Computed values

At the DFT-LDA level, a (100) slab of CaAg2GeSi in I4mm (film 4.3 angstroms in thickness) shows an electron work function of 3.95 eV.

According to GGA-PBEsol, the (10-10) surface of MnHfSb2 in P-3m1 (10.3 Å film) has an electron work function of 4.71 eV.

At the GGA-PBEsol level, a (100) slab of LaCuAlSi2 in I-4m2 (film 6.1 angstroms in thickness) shows an electron work function of 3.86 eV.

According to r²SCAN+rVV10, a 2D form of FePd2O6 in P-31m (1 monolayer) has an electron work function of 7.22 eV.

According to HSE06 hybrid DFT, a (010) slab of Sc3PTe in P2_1/m (film 5.8 angstroms in thickness) has an electron work function of 3.22 eV.

According to MS-PBEl, a neutral missing hafnium atom (v_{Hf}) (next to 3 Se and 3 Te) in a sheet of Hf2TiSe4Te2 (cell size N_atoms = 27) (remark: doubtful) has an electron work function of 5.35 eV.

According to GGA-PBEsol, the (001) surface of BaPdSn in P213 (10.6 Å film) has an electron work function of 3.33 eV.

According to optPBE-vdW, a (001) slab of VCr3 in Cmcm (film 8.1 angstroms in thickness) has an electron work function of 4.89 eV.